Simulation summary

With DFT-r2SCAN, we obtain for a (100) slab of CeCoIn5 (#123) (terminated by half a plane of In over CeCoIn2) a work function of 4.0 eV.